DFT results

According to r2SCAN, an In atom (bonded to 6 O; 3.84 Å from the defect) at an O vacancy holding two H (charge 0; as two H on metals; the missing O was bonded to 2 In and 1 Ga; nearest metals In at 2.0 Å, Ga at 2.0 Å, In at 2.9 Å, Ga at 3.6 Å and Ga at 3.9 Å) in a-InGaZnO4 (remark: not checked against measurements; a learned potential made the glass; includes a lasting rearrangement of the glass; with the core hole its sign may differ) has an initial-state In 1s binding energy relative to the average for indium in the defect-free film of -0.26 eV and a defect-induced initial-state shift in the In 1s binding energy of the same atom of 0.07 eV.